First-principles data

According to RPBE, a single Pt adatom on Co(0001) under 3% of biaxial tension has an adatom–Co bond length (shortest) at the lowest-barrier diffusion transition state of 2.39 Å, a h_TS of the easiest hop (zero at the clean surface's outermost atom) of 1.87 Å, a QTAIM (Bader) charge at the saddle point of the lowest-barrier hop of -0.55 e and an adatom local spin magnetic moment, magnitude, by Hirshfeld analysis at the saddle of the minimum-barrier hop of 0.62 Bohr magnetons.